tetragonal Bi₂In₃P (space group P4/mmm) | HSE | formation enthalpy: 0.16 eV/atom